Calculated properties

The yttrium-germanium pair ($\mathrm{Y_{La}}$–$\mathrm{Ge_{La}}$) in hexagonal lanthanum sesquioxide [No. 164] (charge 0, spin 1/2, about Cs symmetry, nucleus: La with 7 O at 2.38 to 2.78 Å, 3.93 Å from the atom with the most spin, mean of 2 alike) was studied in HSE06 (remark: this charge is never the stable one; the isotropic part lacks core polarization), where its isotropic ¹³⁹La hyperfine coupling a equals 8.42 MHz and its axial ¹³⁹La hyperfine coupling b (A∥ = a + 2b) equals 1.12 MHz.